First-principles data

Compound	Symmetry	System	Functional	Remark	Result	experiment
surface-hydroxylated hexagonal La2O3(0001) with a rearranged, OH-bearing structure, after adsorption of 3.3 × 10¹⁴ HF molecules/cm²	-	removal of one surface atom as LaF3(g), 1.20 nm^2 surface supercell	rev-vdW-DF2//r2SCAN+rVV10	not checked against measurements; a rebuilt layer, which a real surface needn't reach; an upper bound	energy required for removal at the least strongly held site found, any ligands being taken from the surface 5.76 eV	-
InGaZnO4 in a low-density amorphous state at 4.75 g/cm³	-	O atom (neighbours Zn at 1.92 Å (which has 4 O), Zn at 1.95 Å (4 O), In at 2.04 Å (2 O); 3.54 Å from the defect) at an O vacancy holding one H (charge 0; as H on metal; the missing O was bonded to 2 In and 1 Ga; nearest metals Ga at 1.8 Å, In at 2.0 Å, In at 3.0 Å, Zn at 3.1 Å and In at 3.8 Å)	HSE06 on r2SCAN geometries	a learned potential made the glass; this form is never the stable one in HSE06	s-projected atomic spin population (PAW sphere) 0.008 electrons; atomic p spin population (PAW sphere) 0.119 electrons	-
non-crystalline In-Ga oxide of metal composition In:Ga = 1:2	-	Ga atom (with a share of the trapped electrons; neighbours O at 1.87, 1.89 and 1.93 Å; nearest metal In at 2.69 Å; 4.56 Å from the defect) at interstitial H (charge -1; as a hydroxyl; nearest metals Ga at 2.5 Å, In at 2.6 Å, Ga at 2.6 Å, In at 2.8 Å and Ga at 2.9 Å)	HSE06 on r2SCAN geometries	such values missed their lab check; a learned potential made the glass; metals trap two of the electrons, and in HSE06 such forms are almost never as stable as charge +1; includes a lasting rearrangement of the glass	⁷¹Ga QCC (C_Q) 13.5 MHz; quadrupolar asymmetry parameter η_Q 0.68	-
HF-assisted hydrolysis of the Si–O bond in the SiO2 cluster model Si(OH)F2-OSiH3 in aqueous solution	-	with 3 extra explicit water molecules and 1 M etchant, via an associative route	DLPNO-CCSD(T)/CBS//B3LYP-D4 plus ωB97M-V/SMD solvation	this method missed its lab check	free energy of activation ΔG_act (25 °C, max. rise from reactants or any prior minimum) 65.1 kJ mol⁻¹; base-10 logarithm of the per-bond Eyring rate in s⁻¹ at 25 °C and an etchant concentration of 1 mol L⁻¹ 1.4	-
clean (010) face of orthorhombic NiSi (Pnma, shortest axis b)	-	O atom (in C3H5O; bonded to C, and to Si of the surface; accepting an H bond from O) of reacted EtCOOH (split into C3H5O (on Ni and Si) and OH (on Si)), surface concentration Γ = 0.89 nm⁻²	r2SCAN ΔSCF on r2SCAN+rVV10 geometries	its lab check passed, but had no case like this; the thin slab distorts; the surface is metastable, as it has a lower form; other products may be lower	Fermi-referenced O 1s XPS binding energy calibrated to a single measured peak 531.39 eV	-
the reaction Cu(dmap)* + H* → Cu* + Hdmap* on Al-terminated θ-CuAl2(001)	-	Hdmap: 1-dimethylamino-2-propanol, dmap: 1-dimethylamino-2-propoxide	harmonic transition-state theory on optB88-vdW//rev-vdW-DF2	the same calculation in rev-vdW-DF2 missed its lab check on barriers; the saddle is only one stage's, and another may be higher; DFT didn't follow the whole path	base-10 logarithm of the per-site forward rate constant in s⁻¹ at 200 °C and unit coverages -5.9; base-10 logarithm of the per-site forward rate constant in s⁻¹ at 300 °C and unit coverages -2.5; base-10 logarithm of the per-site forward rate constant in s⁻¹ at 400 °C and unit coverages -0.1	-
dissociation of gaseous HNiPr2 into CH3CHNHCH(CH3)2 and CH3	-	parent molecule: diisopropylamine	CCSD(T)//ωB97X-D3(BJ)	not checked against measurements	0 K bond dissociation energy 3.44 eV	-
CoSi2	Fm-3m	ruthenium replacing cobalt	RPBE + defect scattering theory	not checked against measurements	specific residual resistivity (dilute limit) 5.68 μΩ cm per at.%	-
rutile-structured TiO2 with 2 boron substituted for titanium and 1 missing oxygen atom per 8 formula units	-	minimum-energy configuration among those examined, no residual stress, sp. gr. P1, rutile parent-cell axes (a ≤ b)	LDA	the same calculation in r2SCAN+rVV10 missed its lab check; the rutile cell is probably only metastable; the cell is polar, so this may be a frozen ferroelectric's response; undoped rutile TiO2 comes out much too soft	frequency of the a-polarised soft phonon 137 cm⁻¹; soft-mode frequency along the b axis 137 cm⁻¹; frequency of the soft mode polarized along c 166 cm⁻¹; fractional soft-mode contribution to ε_ion along a 0.11; relative contribution of the soft mode to the lattice dielectric constant along b 0.16; relative contribution of the soft mode to the lattice dielectric constant along c 0.10	-
N on O's site in amorphous Ga-Zn oxide (Ga:Zn = 1:1)	-	at an O site originally bonded to Ga at 1.84 Å, Ga at 1.86 Å, Zn at 1.94 Å	r²SCAN	a learned potential made the glass; not checked against measurements, and a related check on crystals missed; the RPA puts such levels lower in energy; one site in one model	trap depth E_c − E_t (+1/-1) 0.86 eV	-
gaseous SiCl2(PMe3)	-	name: dichloro(trimethylphosphine)silicon	ωB97X-D3(BJ)	-	zero-point vibrational energy 3.240 eV	-
reaction HBr* → Br* + H* on Si-terminated ZrSi2(021) (axes c < a < b)	-	-	harmonic transition-state theory on rev-vdW-DF2	this method missed its lab check on barriers; the saddle is mainly another motion than the bond's breaking	200 °C forward rate constant, log10(k/s⁻¹) 12.2; 300 °C forward rate constant, log10(k/s⁻¹) 12.4; 400 °C forward rate constant, log10(k/s⁻¹) 12.6; log10 of the reverse rate constant in s⁻¹ at 300 °C, per site at unit coverages -4.6; log10 of the reactive sticking coefficient at 300 °C -0.2	-
amorphous In-Ga-Zn-O (In:Ga:Zn = 2:2:1)	-	O atom (bonded to 1 In and 2 Ga; 2.51 Å from the defect) at interstitial H (charge -1; as H on metal; nearest metals In at 1.8 Å, Ga at 2.7 Å, In at 2.9 Å, Ga at 3.3 Å and Ga at 3.7 Å)	r²SCAN	not checked against measurements; a learned potential made the glass; usually not the lowest form at this charge; includes a lasting rearrangement of the glass; without the cell's charged background, about 0.2 eV higher per unit of positive charge; with the core hole its sign may differ	ΔE_B(O 1s, initial state) with respect to the pristine-film O average 0.27 eV; initial-state ΔBE(O 1s) vs. the same atom without the defect -0.08 eV	-
wurtzite CdSe	P6_3mc	chromium replacing cadmium	r2SCAN+rVV10 with HSE06 band edges	spin-orbit coupling matters here, and is left out; less sure for a partly filled d or f shell; this method missed its lab check	trap level E_t − E_v (+1/0) 0.75 eV; trap depth E_c − E_t (+1/0) 0.83 eV	CdSe (P63mc): defect level above the valence band = 0.64 eV (for Cr, donor (0/+), substitutional on cation site), defect level above the valence band = 0.64 eV (for Cr, single donor (0/+))
isolated slab of 6 cation layers cleaved from bulk brookite TiO2 parallel to (001)	-	indexed with a = 9.2 Å, b = 5.4 Å, c = 5.1 Å, slab cell relaxed in plane, per-area values normalized to the as-cut area, no adsorbates	r2SCAN+rVV10	not checked against measurements; these methods wrongly put other TiO2 phases below rutile	total energy referenced to the bulk rutile structure (space group P42/mnm) 347.1 meV per cation; relative energy of the corresponding bulk phase (bulk rutile, P42/mnm, taken as zero) -15.8 meV per cation	-
dissociation of adsorbed SiHOH into adsorbed SiOH and H on Ru(10-11)	-	-	harmonic transition-state theory on r2SCAN+rVV10//rev-vdW-DF2	the same calculation in rev-vdW-DF2 missed its lab check on barriers	log10 of the reverse rate constant in s⁻¹ at 300 °C, per site at unit coverages 4.6	-
SiO2	P3121	α-quartz structure, in tension along [0001], other stresses relaxed	r²SCAN	-	stiffness of the softest long-wavelength acoustic mode at a tensile strain of 30% 25.7 GPa; stiffness of the softest long-wavelength acoustic mode at a tensile strain of 42.5% 12.2 GPa; stiffness of the softest long-wavelength acoustic mode at a tensile strain of 45% 10.3 GPa	-
m-ZrO2	-	pair made of an oxygen-site vacancy and chlorine replacing oxygen, charge +3, on the O site with 3 Zr at 2.05 to 2.16 Å, atom: Cl with 4 Zr at 2.51 to 2.86 Å and 6 O at 2.64 to 3.11 Å, part of the defect	PBEsol ΔSCF on r2SCAN geometries	such values missed their lab check, which had only other elements	Cl 2p BE shift referenced to the chlorine-on-oxygen defect with charge +1 0.68 eV	-
fourth transition state in the aqueous oxidation of the Si-Si bond of SiHF2-SiH3 (a cluster model of silicon) by HO2⁻	-	3 further explicit waters, etchant at 1 mol/L, multistep oxidation; at this point: Si-O forms, Si-Si breaks and O-O breaks	ωB97M-V/SMD//B3LYP-D4	-	Wiberg bond index of the Si–Si bond to the leaving group 0.68; net atomic charge of the silicon centre from intrinsic atomic orbitals 1.44 e; IAO charge q(Si) of the leaving atom 0.26 e	-
dissociation of adsorbed CHOH into adsorbed COH and H on Co(0001)	-	-	RPBE//rev-vdW-DF2	not checked against measurements	reaction energy with each species adsorbed separately -0.68 eV	-
amorphous In-Ga-Zn-O (In:Ga:Zn = 5:1:3)	-	O atom (bonded to 3 In and 1 Zn at 1.93 to 2.26 Å), melt-quench model no. 2, without defects	r²SCAN	such values missed their lab check; a learned potential made the glass	¹⁷O quadrupole coupling constant (C_Q) 2.25 MHz; quadrupolar asymmetry parameter η_Q 0.14	-
the gas-phase reaction GaCpCl2 → GaCl2 + Cp	-	-	a collision-limit estimate on PBE0-D3(BJ)	not checked against measurements	common logarithm of an upper bound on the high-pressure-limit rate constant in s⁻¹ at 200 °C -8.2; common logarithm of an upper bound on the high-pressure-limit rate constant in s⁻¹ at 300 °C -3.4; common logarithm of an upper bound on the high-pressure-limit rate constant in s⁻¹ at 400 °C 0.0	-
wurtzite-structure GaN with 8.33% of its cation sites occupied by Lu	-	(0001) layer biaxially strained by +2%, one Ga44Lu4N48 quasirandom cell, no configurational averaging	r²SCAN	not checked against measurements	piezoelectrically stiffened longitudinal sound velocity along the c axis 7.09 km/s	-
wurtzite-structure AlN containing 25 at.% magnesium and 12.5 at.% vanadium relative to total cations	-	unstressed, disorder represented by a single Al30Mg12V6N48 quasirandom cell	HSE06	-	piezoelectrically stiffened longitudinal sound velocity along the c axis 9.16 km/s	-